Formula & Symmetry & System & Functional & Remark & Result \\
\hline
F added to a threefold-coordinated C atom (bonded to three Si) near the interface of SiO$_2$ with the polar surfaces of 4H-SiC (model 3) & - & 0.9 Å deep in 4H-SiC, interface 2, C-face (000$\bar{1}$) 4H-SiC/SiO$_2$ & HSE & one site in one model; the site was built around H, so may be tight; a lower structure may be missing; a nearby site is lower; a lower state of another sort isn't counted; includes a wider rearrangement of the stack; not checked against measurements & F removal energy referenced to the free atom at E$_F$ = E$_v$ + E$_g$ of 4H-SiC (positive if bound) 2.69 eV \\
monoclinic HfO$_2$ & - & interstitial titanium atom, charge -1, spin 1/2, about C1 symmetry, nucleus: Hf with 7 O at 2.03 to 2.25 Å, 5.15 Å from the atom with the most spin & HSE & hardly checked against measurements for such a metal; the orbital term is left out, and may be large; the isotropic part lacks core polarization & hafnium-177 hyperfine interaction tensor eigenvalue closest to zero 14.0 MHz; hafnium-177 hyperfine interaction tensor eigenvalue with the middle absolute value 14.3 MHz; ¹⁷⁷Hf principal hyperfine coupling constant (largest in magnitude) 15.4 MHz \\
polar orthorhombic (Pca21) Hf$_{0.5}$Zr$_{0.5}$O$_2$ with Ce on 18.8% of the cation sites & - & zero stress, one Hf$_{13}$Zr$_{13}$Ce$_6$O$_{64}$ SQS supercell, best unconstrained minimum-energy path found for switching 32 f.u. & r2SCAN+rVV10 & - & cell volume per cation at the saddle point 34.93 Å3; theoretical band-gap energy (at the transition state) 2.3 eV \\
CH$_2$COH(ads) → CHCOH(ads) + H(ads) on the Ni(111) surface & - & - & RPBE//rev-vdW-DF2 & not checked against measurements & reaction energy with each species adsorbed separately -0.53 eV \\
Al(100) slab, initially bare, with F surface coverage of 3.1 atoms per square nanometre & - & reaction 1/2 F2(g) → F(surface), 1.27 nm² supercell & RPBE//r2SCAN+rVV10 & r2SCAN+rVV10 missed its lab check; a rebuilt layer, which a real surface needn't reach & mean ΔE$_{rxn}$ from zero up to this coverage -4.13 eV; mean ΔE$_{rxn}$ from 0.8 nm⁻² up to this coverage -4.23 eV \\
gas-phase reaction Hf(CH3)2Cp2 + SiH(OSiH3)3 → HfH(CH3)2Cp + Si(OSiH3)3(cyclo[CHCHCHCHCH]) & - & second reactant: a molecular model of a hydride; surface modeled: silica & PBE0-D3(BJ)//ωB97X-D3(BJ) & not checked against measurements & reaction enthalpy ΔH$_r$ (298 K) 162.2 kJ/mol \\
monoclinic InGaZnO$_4$ & P2/m & complex of an oxygen vacancy defect and a nitrogen-on-oxygen substitution, Ga and Zn ordered in rows, charge +1, on the O site with 2 Ga at 1.88 to 2.15 Å and 2 Zn at 1.97 Å, atom: Ga with 3 O at 1.89 Å and 1 N at 1.90 Å, 1.9 Å from the defect & r2SCAN ΔSCF & such values missed their lab check, which had only other elements & Ga 2p binding energy shift with respect to the pristine bulk 0.38 eV; Ga 2p BE shift due to initial-state effects, relative to the perfect lattice 0.61 eV; core-hole screening component of the gallium 2p XPS chemical shift vs. the defect-free crystal -0.23 eV \\
amorphous In-Ga-Zn oxide (In:Ga:Zn = 3:1:2) & - & O atom (bonded to 1 In, 1 Ga and 1 Zn; 2.02 Å from the defect) at an O vacancy (charge +2; the missing O was bonded to 1 In, 1 Ga and 2 Zn; nearest metals Zn at 2.0 Å, Zn at 2.3 Å, In at 2.6 Å, Ga at 2.6 Å and In at 3.3 Å) & r²SCAN & such values missed their lab check; a learned potential made the glass & C_Q(¹⁷O) 5.21 MHz; quadrupolar asymmetry parameter η$_Q$ 0.22 \\
cubic CoAl & Pm$\bar{3}$m & bound O–vacancy pair, with the vacancy on the Co site,, O coordinated by 1 Co and 4 Al & r2SCAN+rVV10 on rescaled r2SCAN geometries & not checked against measurements; run without spin, though r2SCAN would give the crystal moments & vacancy trapping energy of interstitial oxygen neglecting zero-point energy (positive when trapping is favorable) 2.17 eV; O–vacancy binding energy (relative to interstitial O, positive for attraction, with r2SCAN ZPE correction) 2.17 eV \\
(0001) surface of GaN, three quarters of its topmost gallium atoms capped by OH and the remainder by H$_2$O, following adsorption of 5.7 HF per square nanometer & - & reaction HF(g) → HF(surface, split or whole), 1.05 nm² supercell & RPBE//r2SCAN+rVV10 & not checked against measurements; a rebuilt layer, which a real surface needn't reach; the polar slab has an unscreened field; the starting surface has a lower form & mean ΔE$_{rxn}$ from zero up to this coverage -0.58 eV; mean ΔE$_{rxn}$ from 3.8 nm⁻² up to this coverage -0.45 eV \\
In-Ga-Zn oxide (amorphous, 3:1:1 metal atomic ratio) & - & O atom (bonded to 3 In and 1 Zn at 2.12 to 2.23 Å), quenched, defect-free, sample ID 1 & HSE06 on r2SCAN geometries & such values missed their lab check; a learned potential made the glass & C_Q(¹⁷O) -2.20 MHz \\
In-Ga-Zn oxide (amorphous, 2:1:1 metal atomic ratio) & - & O atom (bonded to 2 In and 1 Ga; 3.85 Å from the defect) at an O vacancy (charge 0; the missing O was bonded to 1 Ga and 2 Zn; nearest metals Ga at 1.6 Å, Zn at 1.6 Å, Zn at 2.8 Å, Zn at 3.0 Å and Zn at 3.3 Å) & r²SCAN & not checked against measurements; a learned potential made the glass; with the core hole its sign may differ & initial-state O 1s core-level binding energy shift relative to the O average in the defect-free film -0.06 eV; O 1s BE shift (initial state only, same atom, defective minus pristine) -0.03 eV \\
the reaction cyclo[CH(SiI)CHCHCHCH]* → cyclo[CH(Si)CHCHCHCH]* + I* on Si-terminated TiSi(210) (axes b < c < a) & - & - & rev-vdW-DF2 & - & transition-state I–Si bond length for the bond being broken 4.35 Å; imaginary frequency of the transition state (magnitude, rigid slab) 30 cm^-1; Q$_{ads}$^TS (Bader, net) -1.72 e; ΔE$_{ZPE}$‡ for the forward reaction -0.04 eV \\
PH on a NiSi(010) surface terminated by both Ni and Si atoms (indexed with b < a < c) & - & - & rev-vdW-DF2 & - & smallest bond length between P of the adsorbate and Si of the surface 2.24 Å; smallest bond length between P of the adsorbate and Ni of the surface 2.27 Å; r(P–H) within the adsorbate 1.43 Å \\
ligand loss from Al(N(CH$_3$)$_2$)2* to give Al(N(CH$_3$)$_2$)* and N(CH$_3$)$_2$* on aluminum/iridium-terminated IrAl(110) & - & - & optB88-vdW//rev-vdW-DF2 & this method puts whole depositions too far uphill & reaction energy with each species adsorbed separately 0.66 eV \\
SiO$_2$ on strained Si$_{0.5}$Ge$_{0.5}$(001), lattice-matched in-plane to Si & - & Si dangling bond (backed by two Si and one Ge, a model of the Pb1 centre) near the interface, 1.0 Å into the Si0.5Ge0.5 from interface 1, total charge +1, reaction: Si-H + H on an anion → bare Si + H2 & HISS & one path at one site in one model; the reactants have a lower arrangement; the products have a lower arrangement; the same calculation in HSE06 missed its lab check & reaction energy, ΔE 0.16 eV \\